Simulation summary

clean Si(001)-2×1, reaction BH3(g) → BH2* + H* (dissociative adsorption) at facing atoms of two dimer rows (bare Si and bare Si), 2.36 nm² cell by HSE06-D3(BJ)//r²SCAN+rVV10 (remark: r2SCAN+rVV10 missed its lab check on barriers; the path was followed in a higher electronic state) -> activation energy from the adsorbed state 0.71 eV, relative energy of the transition state (zero = separated reactants) -0.64 eV, reverse activation barrier E<sub>a</sub>(rev) 1.70 eV